Calculated properties

CaYScO$_{4}$ (I4mm)
functional: DFT (PBE)
harmonic average of the effective mass of holes over crystal directions: 1.380 m_0

TlAu$_{3}$O$_{2}$ (P$\bar{3}$m1)
functional: DFT (PBEsol)
remark: doubtful: the gap is so narrow that the bands may be inverted
harmonic average of the effective mass of holes over crystal directions: 0.582 m_0

KScSn$_{2}$O$_{6}$ (Amm2)
functional: DFT (r2SCAN)
harmonic average of the effective mass of holes over crystal directions: 1.582 m_0

AlB$_{3}$N$_{2}$P$_{2}$ (R3m), at 3 GPa
functional: DFT (PBE)
harmonic average of the effective mass of holes over crystal directions: 0.409 m_0

Mg$_{2}$ZnO$_{3}$ (P$\bar{3}$m1), uniaxially strained by -0.8% along [0001]
functional: r2SCAN+D4
harmonic average of the effective mass of holes over crystal directions: 1.114 m_0
strain energy: 0.592 meV atom⁻¹
uniaxial tensile stress (negative in compression): -2.553 GPa

GaYN$_{2}$ (P3m1)
functional: DFT (PBE)
remark: doubtful
harmonic average of the effective mass of holes over crystal directions: 1.724 m_0

ZnSiN2 (R3m)
functional: DFT (PBE)
harmonic average of the effective mass of holes over crystal directions: 0.527 m_0
Hill-averaged shear modulus G$_{H}$: 90.24 GPa
Young's modulus (Voigt–Reuss–Hill average): 229.6 GPa
C$_{11}$: 313.3 GPa
C$_{12}$: 109.8 GPa

ordered Sn$_{0.5}$Si$_{0.5}$C (P6$_{3}$mc), uniaxially strained by +1.5% along [11$\bar{2}$0]
functional: DFT-LDA
harmonic average of the effective mass of holes over crystal directions: 0.511 m_0

SrZnOTe (Cmcm)
functional: DFT (PBEsol)
harmonic average of the effective mass of holes over crystal directions: 0.321 m_0

YLuSi2O7 (C2/m), -1.5% biaxial strain in the (100) plane
functional: DFT (r2SCAN)
harmonic average of the effective mass of holes over crystal directions: 2.895 m_0
strain energy: 4.431 meV atom⁻¹
mean in-plane normal stress in the tension-positive convention: -3.430 GPa

ordered MoSe$_{1.5}$Te$_{0.5}$ (P3m1), (0001) plane strained biaxially by +0.5%
functional: PBE+D3(BJ)
harmonic average of the effective mass of holes over crystal directions: 1.090 m_0
strain energy: 0.589 meV atom⁻¹
mean in-plane normal stress in the tension-positive convention: 1.013 GPa

ordered Ba$_{0.5}$Sr$_{0.5}$Hf$_{0.5}$Ti$_{0.5}$O$_{3}$ (Pmm2)
functional: DFT (PBE)
remark: doubtful
harmonic average of the effective mass of holes over crystal directions: 1.288 m_0

H$_{4}$MnO$_{2}$Br$_{2}$ (C2/m)
functional: r2SCAN+rVV10
remark: not the ground state; doubtful
harmonic average of the effective mass of holes over crystal directions: 1.567 m_0

BaIn$_{2}$HfO$_{6}$ (P4/mmm)
functional: r2SCAN+rVV10
harmonic average of the effective mass of holes over crystal directions: 0.746 m_0

ordered AlP$_{0.5}$As$_{0.5}$ (Pmn2$_{1}$)
functional: PBE+D3(BJ)
remark: doubtful
harmonic average of the effective mass of holes over crystal directions: 0.449 m_0

InGa2AlO6 (Cm)
functional: RPBE
remark: doubtful
harmonic average of the effective mass of holes over crystal directions: 3.800 m_0

fluorite-type BaCl$_{2}$, uniaxially strained by +1.5% along [001]
functional: DFT-LDA
harmonic average of the effective mass of holes over crystal directions: 1.044 m_0
strain energy: 0.924 meV atom⁻¹
uniaxial tensile stress (negative in compression): 0.676 GPa

Cs2RbI3 (I4/mmm)
functional: PBE+D3(BJ)
harmonic average of the effective mass of holes over crystal directions: 1.259 m_0

Pb$_{3}$ZrTi$_{2}$O$_{9}$ (Pmm2), (010) plane strained biaxially by +3%
functional: DFT (r2SCAN)
harmonic average of the effective mass of holes over crystal directions: 0.562 m_0
strain energy: 10.97 meV atom⁻¹
mean in-plane normal stress in the tension-positive convention: 4.256 GPa

Ba3SrZr2O8 (Amm2), +3% uniaxial strain along [001], other dimensions held
functional: DFT (r2SCAN)
remark: doubtful
harmonic average of the effective mass of holes over crystal directions: 1.647 m_0

MgCd3S2Se2 (P3m1)
functional: revPBE
harmonic average of the effective mass of holes over crystal directions: 0.393 m_0

HfSn$_{3}$S$_{7}$Se (P3m1)
functional: GLLB-SC
harmonic average of the effective mass of holes over crystal directions: 0.566 m_0

In9Ga3Se6TeS5 (P31m), -2% biaxial strain in the (0001) plane
functional: PBEsol+D3(BJ)
harmonic average of the effective mass of holes over crystal directions: 0.262 m_0

ordered Mg$_{0.5}$Zn$_{0.5}$Se (P3m1)
functional: DFT (PBE)
harmonic average of the effective mass of holes over crystal directions: 0.345 m_0